Computed values

BaAlGaB2O7 (R3), +2.4% uniaxial strain along [11-20] by HSE06 -> theoretical direct band gap 6.108 eV
In6 S3 Se1 (Pm, no. 6) by r²SCAN -> theoretical band gap Eg 0.00 eV
Be2SnGeP4 (I-4), -1% biaxial strain in the (001) plane by PBEsol -> theoretical direct band gap 1.030 eV
Rb3NbSeTe3 (R3m), -1.2% biaxial strain in the (0001) plane by r²SCAN -> strain energy 0.827 meV per atom, mean biaxial stress (tension positive) -0.257 GPa
Cd2 Hg2 Mg1 Te5 (I-4m2, no. 119) by PBEsol -> formation enthalpy -0.37 eV per atom
Au1 Cl1 Cs1 Rb1 (F-43m, no. 216) by HSE06 -> theoretical density 5.004 g/cm3, average distance from each atom to its closest neighbor 3.649 Å, a 8.427 Å, average Cl-site bond length (8 nearest neighbors) 3.649 Å
Ga1 In1 N4 Sc2 (R3m, no. 160), uniaxial [0001] strain of +2.4% by HSE06 -> theoretical direct band gap 2.483 eV
Ga1 O3 Si1 (P-31m, no. 162) by HSE06 (remark: doubtful: it includes the strain energy of another functional's geometry) -> formation enthalpy -2.37 eV per atom
Cl3 Cs2 F1 H2 (Fmm2, no. 42), uniaxial [100] strain of -2.4% by LDA -> theoretical direct band gap 4.887 eV
lanthanum(III) selenide (R-3c, no. 167) by PBEsol -> c33 51.21 GPa, c44 14.57 GPa, Poisson's ratio (Hill) 0.382, vL (polycrystal) 3.592 km s⁻¹, transverse sound velocity vt of the polycrystalline aggregate 1.567 km s⁻¹, ΘD (elastic) 165.4 K; vs measured: La2Se3 (Th3P4-defect structure, I-43d): Debye temperature = 347 K
C1 Si5 (Imm2, no. 44), under an applied pressure of 4.5 GPa by GFN1-xTB (tight binding) (remark: doubtful: the gap is so narrow that the bands may be crossed or inverted) -> theoretical direct band gap 0.079 eV
Zr2VB4 (Immm), +1.2% biaxial strain in the (001) plane by PET-OMAD-S (machine-learned potential) -> atomic volume 11.0 Å³ per atom
Co1 F6 W1 (R-3, no. 148) by HSE12s -> magnetization M 0.12 μB/atom
TaRu2Al (Fm-3m), on the lattice of TaCo2Al by MACE-MPA-0 (machine-learned potential) (remark: without LO-TO splitting) -> ω_max(Γ) 380 cm^-1
Ca2 P1 (I4_1/amd, no. 141) by r²SCAN -> atomic volume 33.9 Å³ per atom
Cd3 Mg2 Se2 Te3 (Imm2, no. 44) by HSE06 -> theoretical direct band gap 1.913 eV